| Formula | Symmetry | System | Theory | Remark | Result |
|---|---|---|---|---|---|
| Ga$_{2}$Pd$_{6}$Gd$_{3}$(310) | Im$\bar{3}$m, No. 229 | - | DFT (r2SCAN) | - | surface energy 1.38 J/m2 |
| Zr3InN | Cmcm | - | r2SCAN+rVV10 | - | bulk modulus 139 GPa |
| Cu$_{2}$GeTeS$_{2}$ | Imm2, No. 44 | - | DD-r2SCANH with spin-orbit coupling | - | E$_{g}$^dir − E$_{g}$ (DD-r2SCANH) 0.20 eV |
| Ti$_{2}$ZrN$_{4}$(023) | Cmcm, No. 63 | - | DFT (r2SCAN) | - | work function 5.72 eV |
| Ta4NbC4 | I4/m | - | DFT (r2SCAN) | - | shear elastic modulus 180 GPa; Young's modulus of elasticity 445 GPa |
| NiCu$_{15}$Lu$_{16}$O$_{48}$ | P$\bar{1}$, No. 2 | - | r2SCAN+U | - | formation energy from the elements -2.27 eV/atom |
| BeCaO$_{2}$ | P3$_{1}$21, No. 152 | - | hybrid DFT (HSE06) | - | computed minimum direct band gap 7.08 eV; crystal density 3.22 g cm⁻³; E$_{hull}$ (compound itself excluded from the hull) 28 meV atom⁻¹ |
| YbV4O8 | P21/c | - | DFT (r2SCAN) | - | formation energy from the elements -2.87 eV/atom |
| V$_{8}$BaO$_{21}$ | P$\bar{1}$, No. 2 | Rh$_{\mathrm{V}}$ | the study of a defect in HSE06 (in r2SCAN's lattice) | - | depth of the defect donor level from the conduction band edge (HSE06 hybrid functional) 1.76 eV; acceptor transition level of the defect above the valence band maximum (HSE06) 1.83 eV; distance of the deepest charge transition level from the closer band edge, calculated with HSE06 0.73 eV |
| 1:2 ordered perovskite Ta$_{2}$ZnBa$_{3}$O$_{9}$ | - | - | hybrid DFT (HSE06) | - | computed band gap 4.99 eV |
| RuTiSi | Ima2, No. 46 | V$_{\mathrm{Ti}}^{0}$, Ti-rich | DFT (r2SCAN) | - | energy of formation 3.30 eV |
| Mo$_{7}$ZrBa$_{24}$O$_{48}$ | P1, No. 1 | - | DFT (r2SCAN) | - | bulk modulus 90 GPa |
| MgAg$_{2}$SiS$_{4}$ | Pc, No. 7 | V$_{\mathrm{S}}^{0}$ | r2SCAN+rVV10 | - | ΔM$_{tot}$ per vacancy 0.00 μ_B |
| Ba$_{24}$GeNb$_{15}$O$_{64}$ | R3m, No. 160 | - | hybrid DFT (HSE06) | - | computed band gap 0.00 eV |
| KNaLaNbO5 | P4/nmm | - | DFT (r2SCAN) | - | r2SCAN-calculated ε$_{inf}$ 3.39 |
| AlGa$_{2}$Sb$_{3}$ | I$\bar{4}$m2, No. 119 | - | DFT (r2SCAN) | - | volume 29.0 Å³/atom |
| TaAlO$_{4}$ | P2/c, No. 13 | - | r2SCAN+rVV10 | - | bulk modulus 234 GPa |
| InSc$_{3}$S$_{6}$ | R3, No. 146 | V$_{\mathrm{In}}^{0}$, In-rich | DFT (r2SCAN) | - | energy of formation 5.00 eV |
| SrRh | R-3m | - | DFT (r2SCAN) | - | crystal density 4.77 g cm⁻³; E$_{hull}$ (compound itself excluded from the hull) 12 meV atom⁻¹; cohesive energy 3.85 eV/atom; density of states at the Fermi level 0.88 per eV per atom |
| SmNiGa4 | Cmcm | - | DFT (r2SCAN) | - | bulk modulus 95 GPa |
| uzonite (As$_{4}$S$_{5}$) | - | - | DD-r2SCANH with spin-orbit coupling | - | E$_{g}$^dir − E$_{g}$ (DD-r2SCANH) 0.28 eV |
| GaIrFe$_{2}$ | F$\bar{4}$3m, No. 216 | double counting: fixed, kelvin: 600 | r2SCAN+DMFT at 600 K with a fixed double counting | - | spectral weight on magnetic ions normalised to the total at the poorer edge of the DMFT energy gap, assigned 0 if there is no gap or a broad band sets it 0.00 % |
| Ni3Ga | Pm-3m | - | DFT (r2SCAN) | - | formation energy from the elements -0.28 eV/atom |
| Sc5Pb3 | P63/mcm | (0001) surface | DFT (PBEsol) | - | surface energy 1.13 J/m2 |
| IrNi$_{3}$Y$_{4}$ | Pmm2, No. 25 | - | DFT (r2SCAN) | - | bulk modulus 88 GPa |
| PrHgTl | P-62m | (11-21) surface | DFT (r2SCAN) | - | adsorption energy of intact CH$_{4}$ (r²SCAN) -0.23 eV |
| Pa$_{3}$MgO$_{8}$ | Pm$\bar{3}$m, No. 221 | - | hybrid DFT (HSE06) | the magnetic order is undecided | magnetic moment per atom 0.00 μB/atom |
| Zn$_{4}$MgS$_{5}$ | P3m1, No. 156 | - | DFT (r2SCAN) | - | volume 20.2 Å³/atom |
| Rh$_{3}$Ni(112) | I4/mmm, No. 139 | - | DFT (r2SCAN) | - | surface energy 2.13 J/m2 |
| Fe5Ni3 | Cmmm | (021) surface, slab: large | DFT (r2SCAN) | - | meta-GGA (r2SCAN) adsorption energy for *O -1.139 eV |
| Cu$_{3}$Sr$_{2}$O$_{5}$(100) | Cmmm, No. 65 | slab: large | DFT (r2SCAN) | - | meta-GGA (r2SCAN) adsorption energy for *H -1.355 eV |
| TaIrSr$_{2}$O$_{6}$(110) | C2/m, No. 12 | - | DFT (r2SCAN) | - | surface energy 1.60 J/m2 |